Simulation summary

Sn2Pd9Pt (P4/mmm), indium-for-tin substitution (In_Sn), on 1 of 4 sublattice sites by PET-OMat-S (machine-learned potential) → substitution energy 0.2 eV